Computed values

ZrAuIn [P6₃/mmc]; HISS; N(E) within ~0.2 eV of EF 0.255 states/eV per atom
CsZnSb [P-6m2]; GGA-PBEsol; calculated bandgap 0.44 eV
Mg₄HgZnO₆ [P-3m1]; r²SCAN; density ρ 6.254 g/cm³; average distance from each atom to its closest neighbor 2.133 angstrom; cell length a 3.037 angstrom; cell length c 15.26 angstrom; mean distance between the mercury site and the 6 closest atoms 2.429 angstrom
Al4PAs2Sb [R3m], at 3 GPa; GGA-PBEsol; cell volume per atom 22.8 A^3/atom
KP3 [I4/mcm], on the lattice of RbP3; r²SCAN (remark: without LO-TO splitting); ω_max(Γ) 814 1/cm
Cs₂Na₂Mg₄SbAs₃ [I4mm], (001) in-plane biaxial strain of -3.6%; WC; calculated bandgap 0.88 eV
CuGeAsTe [R3m]; vdW-DF3-opt2; heat of formation 0.01 eV/atom
In₆BiSbTe₄ [C2/m]; PET-OMAD-S (machine-learned potential); aggregate shear-wave velocity VS 1.556 km s⁻¹; θD^el 169.4 K
V₂Ni₂PtPd [Pmm2], (100) in-plane biaxial strain of -1%; CHGNet 0.3.0 (machine-learned potential); lowest zone-center optical phonon frequency (negative if imaginary) 33.75 1/cm
Cd7S5Se2 [R3m]; HISS; calculated direct gap Eg,dir 2.014 eV
K2SeCl4 [I4/mmm]; PBE0; bulk elastic modulus 12 GPa
Hf₂Ta₂CN₃ [Cmmm]; DFT-LDA (remark: doubtful: it includes the strain energy of another functional's geometry); heat of formation -1.50 eV/atom
Li₂PbGeSe₄ [I-42m]; GGA-PBEsol; elastic stiffness constant C13 30.06 GPa; elastic stiffness constant C33 46.76 GPa; elastic stiffness constant C44 18.36 GPa; VRH Poisson's ratio 0.308; polycrystalline longitudinal elastic wave velocity vl 3.398 km s⁻¹; aggregate shear-wave velocity VS 1.789 km s⁻¹
ZrMo2Se8 [P-3m1]; optB88-vdW; cell volume per atom 29.2 A^3/atom
ordered Sn₀.₁₂₅Si₀.₈₇₅ [I-42m], (001) in-plane biaxial strain of -2%; GFN1-xTB (tight binding); cell volume per atom 22.5 A^3/atom
ordered Sn₀.₂Si₀.₈C [I-4m2]; HSE; calculated bandgap 1.94 eV
Zr₂LiAu [P4/mmm], lattice parameters set to Zr₂PdAu values; MS-PBEl; N(E) within ~0.2 eV of EF 0.992 states/eV per atom; ⟨vF⟩ 3.726 10⁵ m/s
Ba₂N₂F [C2/c]; GGA-PBEsol; bulk elastic modulus 44 GPa
Mg₆Ga₃SiGe₂ [C2]; r²SCAN; polycrystalline longitudinal elastic wave velocity vl 5.438 km s⁻¹; aggregate shear-wave velocity VS 3.171 km s⁻¹; θD^el 388.9 K
fergusonite LaNbO₄, (001) in-plane biaxial strain of -1.2%; GGA-PBEsol; lowest zone-center optical phonon frequency (negative if imaginary) 114.2 1/cm; average ε∞ 4.995; long-wavelength index of refraction (isotropic average) 2.235; vs experiment: unstrained LaNbO4 (fergusonite, C2/c): refractive index = 2.094 (single crystal, middle principal value)
VMnAl₂ [F-43m]; DFT-LDA; cell volume per atom 12.3 A^3/atom
LaInS₂ [R-3m]; vdW-DF (remark: doubtful: the gap is so narrow that the bands may be inverted); electron effective mass 0.27 m_e
Na₂Ag₂TiSe₄ [C222]; GGA-PBEsol (remark: doubtful); directionally averaged hole effective mass (harmonic mean) 0.795 m_e
Ca2AuZn3 [R-3m]; PET-MAD-S 1.6 (machine-learned potential); lowest zone-center optical phonon frequency (negative if imaginary) 75.88 1/cm
Hf₃Zn₂In [P4/mmm], -0.5% strain applied along the [001] axis; WC; N(E) within ~0.2 eV of EF 0.775 states/eV per atom
YAgSe₂ [C2/m]; WC; directionally averaged hole effective mass (harmonic mean) 0.337 m_e
CaSnC₄N₄S₄ [C2]; AK13; average ε∞ 3.496; long-wavelength index of refraction (isotropic average) 1.870
HfZr₂S₆ [P-31m]; rVV10 (remark: without LO-TO splitting); ω_max(Γ) 315 1/cm
LaSeCl [Pnma]; evGW0@r²SCAN; calculated bandgap 2.87 eV
ScZrRu₂ [Fm-3m]; GGA-PBEsol; cell volume per atom 16.3 A^3/atom
tetragonal KN₃; HSE; calculated direct gap Eg,dir 5.566 eV
Mo₃Al [Cmcm], lattice parameters set to Ta₃Al values; LDA (VWN) (remark: doubtful: a control may not isolate what it is meant to, or may not be quite as described); N(E) within ~0.2 eV of EF 0.642 states/eV per atom